First-principles data

crystal, symmetry, theory, remark, formation energy [eV/atom]
CTe2, Pnma, HSE06+D3(BJ), doubtful: it includes the strain energy of another functional's geometry, 1.30
LaTi2FeO6, R3, vdW-DF-C09, doubtful: it includes the strain energy of another functional's geometry, -2.96
Cs4Au2AsP, Amm2, TM, -, -0.46
Ag2CuAlS4, I-4, DFT (PBEsol), -, -0.38
Fe2Ga2O5, P-3m1, r2SCAN+rVV10, -, -1.70
TaCo4Cu, F-43m, RPA@PBEsol, doubtful: it includes the strain energy of another functional's geometry, 0.01
CsRbK2Cl4, P2/m, rSCAN, -, -2.17
HfGaS2, R-3m, r2SCAN+rVV10, -, -1.21
TaRhCoZn, I-4m2, hybrid DFT (HSE06), doubtful: it includes the strain energy of another functional's geometry, -0.35
Y3O, P6_322, SevenNet-l3i5 (machine-learned potential), -, -1.49
HfZrSe3Te, Pm, MACE-MPA-0 (machine-learned potential), doubtful: it includes the strain energy of another functional's geometry, -1.23
ZnBe2S3, Cc, optB86b-vdW, -, -1.12